DFT results

With r2SCAN, we obtain for Ga(Al)-Ga(Al) in wurtzite AlN (space group P6₃mc, hexagonal) (charge state 0) a Bader charge of one Al atom 3.8 Å from the defect center of 2.41 e, a Bader charge of one Al atom 3.9 Å from the defect center of 2.41 e, a Bader charge of one N atom 4.4 Å from the defect center of -2.41 e and an average partial charge from Bader analysis of 4 aluminum atoms 4.4 Å away from the defect center of 2.41 e. With r²SCAN on r²SCAN+rVV10 geometries, we obtain for a surface Al atom (bonded to 6 Al, and to F of the adsorbate; 0.3 Å above the adsorbate-free surface's top heavy atom) beside reacted SF6 (split into F3S (with no bond to the surface) and 3 × F (on Al)) on uncovered (111) face of aluminum (0.91 nm⁻² coverage) (remark: other products may be lower) a ground-state Bader charge of Al of 1.02 e and a Bader charge of Al with the core hole (hole charge included) of -0.21 e. Calculations on one extra Al atom in Mo₂N (space group I4₁/amd, tetragonal) (kick-out configuration on an N site) with r2SCAN yield a Bader charge on Al of 1.35 e, an Al site moment, m(Al) of 0 Bohr magnetons, a defect relaxation volume of 18.3 Å^3, a shortest aluminum-molybdenum distance of 2.28 Å and a shortest aluminum-nitrogen distance of 2.64 Å. With r2SCAN, we obtain for F(O)-Al(Sc) in bixbyite Sc₂O₃ (charge -1, on the Sc site with 6 O at 2.12 Å, atom: Al with 5 O at 1.87 to 1.97 Å and 1 F at 1.94 Å, part of the defect) a ground-state Bader charge of Al of 2.52 e. With r²SCAN on r²SCAN+rVV10 geometries, we obtain for an Al atom (bonded to 3 Cl, and to O of the surface) of intact adsorbed AlCl3 on anatase TiO₂(001) hydroxylated to 4.7 terminal OH groups/nm² (0.78 nm⁻² coverage) (remark: the real surface's full reconstruction is left out) a ground-state Bader charge of Al of 2.41 e, a Bader charge of Al with the core hole (hole charge included) of 2.66 e and a change in adsorbate Bader electron population from the ground state to the core-hole state (overestimates electron transfer) of 0.17. With r2SCAN, we obtain for Ga(Hf)-Al(Zr) in ordered Hf₀.₅Zr₀.₅O₂ (space group Pc, monoclinic) (polar orthorhombic phase, Hf and Zr in alternate (001) planes, charge -2, atom: Al with 6 O at 1.87 to 2.09 Å, part of the defect) a ground-state Bader charge of Al of 2.53 e. With r2SCAN, we obtain for one extra Al atom in NiSi (space group Pnma, orthorhombic) (kick-out configuration on an Ni site) a Bader charge on Al of 2.12 e, an Al site moment, m(Al) of 0 Bohr magnetons, a defect relaxation volume of 20.4 Å^3, a shortest aluminum-nickel distance of 2.37 Å and a shortest aluminum-silicon distance of 2.45 Å. Calculations on Vac(O)-Ga(Al) in α-Al₂O₃ (space group R-3c, rhombohedral) (charge -2, atom: Al with 5 O at 1.87 to 2.11 Å and 1 Ga at 2.33 Å, 2.3 Å from the defect) with r2SCAN yield a ground-state Bader charge of Al of 2.31 e and a change in Al Bader charge relative to the perfect crystal of -0.21 e.